Calculated properties

Task: estimate the PBEsol on HSE06 geometries result for a defect pair of an oxygen interstitial defect and selenium on a lattice site in diamond cubic silicon (space group Fd-3m, no. 227) (charge +1, spin 1/2, about Cs symmetry, nucleus: Si with 4 Si at 2.35 to 2.36 Å, 5.83 Å from the atom with the most spin, mean of 2 alike) (remark: probably depends on the cell's size; the isotropic part lacks core polarization).
Answer: isotropic ²⁹Si hyperfine parameter A_iso -19.6 MHz and anisotropic HF interaction constant b for ²⁹Si (defined by A∥ = a + 2b) -0.57 MHz

Q: What does DFT-HSE06 give for a defect pair of a scandium atom occupying a silicon lattice site and a boron atom occupying a carbon lattice site in 4H-silicon carbide (4H polytype, charge -1, spin 1/2, on the hexagonal site of C and the quasi-cubic site of Si, about Cs symmetry, nucleus: Si with 4 C at 1.86 to 1.89 Å, 4.52 Å from the atom with the most spin, mean of 2 alike) (remark: the isotropic part lacks core polarization)?
A: The isotropic ²⁹Si hyperfine parameter A_iso is -15.8 MHz and the anisotropic HF interaction constant b for ²⁹Si (defined by A∥ = a + 2b) is -2.27 MHz.